MgZn5Te6 (P-31m, no. 162); HSE06 hybrid DFT; calculated band gap E_g: 0.00 eV